DFT results

orthorhombic InTlFrCl3 (Cmmm) by optB88-vdW (remark: doubtful: it includes the strain energy of another functional's geometry) → mixing enthalpy with respect to I4/mmm FrTl2Cl3 and I4/mmm FrIn2Cl3 -0.192 meV atom⁻¹
Fr2TlIn3Cl6 (Amm2) by r2SCAN+SOC (remark: doubtful: the cell and its end members may not have kept one structure) → mixing enthalpy with respect to I4/mmm FrTl2Cl3 and I4/mmm FrIn2Cl3 -12.28 meV atom⁻¹